DFT results

[hybrid DFT (HSE06)] rhombohedral Cu3La [No. 166], on the lattice of SrCu3: calculated band gap = 0.00 eV